{"formula": "Nb4N3", "sg": "I4/mmm", "case": "Ag migration by the vacancy mechanism, on Nb's site, paired with a vacancy of Nb", "xc": "DFT (r2SCAN)", "QTAIM (Bader) net atomic charge of Ag at the saddle point [e]": -0.01, "m_Ag at the TS [μB]": 0, "relaxation volume at the saddle point [Å3]": 1.9, "nearest silver-nitrogen distance at the transition state [Å]": 2.39, "nearest silver-niobium distance at the transition state [Å]": 2.72}